Computed values

- V_O+F near the SiO2/4H-SiC polar-face interfaces, d = 5.0 Å into a-SiO2 from interface 1, 4H-SiC(0001) Si face / a-SiO2: HSE06 (remark: one site in one model; shallow levels aren't counted) stable charge state at the VBM of 4H-SiC 1 e, lowest-formation-energy charge state at the 4H-SiC conduction band minimum -1 e
- Si dangling bond (backed by three C) with added SH near the interface of Al2O3 on 4H-SiC(0001), depth 0.9 Å in the 4H-SiC, Al2O3 on Si-face (0001), interface 1: TASK (remark: one site in one model; shallow levels aren't counted; a lower structure may be missing; the passivant also bonds to other atoms; the passivant doesn't stay bonded at the defect; the defect moves or rebonds away from this site; a nearby site is lower; a lower state of another sort isn't counted; its depth differs with its charge) stable charge state at the VBM of 4H-SiC 2 e, lowest-formation-energy charge state at the 4H-SiC conduction band minimum 0.00 e